Compound	Symmetry	System	Theory	Remark	Energy measured from that of the P21 ordering with an unlike-pair fraction of 67% [meV per atom]
LiAgCO3	P1	P1 atomic arrangement with 50% mixed pairs	PBE+D3	doubtful: it includes the strain energy of another functional's geometry	12.92